Computed values

* amorphous InZnO_x (In/Zn = 2/1), In atom (bonded to 6 O at 2.16 to 2.33 Å), defect-free, quenched sample 4: HSE06 on r²SCAN geometries (remark: such values missed their lab check, which had only other elements; a learned potential made the glass) quadrupole coupling C_Q of ¹¹⁵In -74 MHz